Computed values

crystal; symmetry; case; functional; remark; vacancy-induced change in total magnetic moment [μ_B]
tetragonal Sr-Sc-Pt compound SrSc4Pt5; P4/mmm; neutral Sc monovacancy; r2SCAN meta-GGA; -; 0.00
tetragonal Y-Pt-In compound YPtIn5; P4/mmm; neutral Y monovacancy; r2SCAN meta-GGA; -; 0.00
Ca3N2; Ia-3; neutral N vacancy; r2SCAN meta-GGA; unsure; 0.00
monoclinic GeNa2Se3; P21/c; neutral Se monovacancy; r2SCAN+rVV10; -; 0.00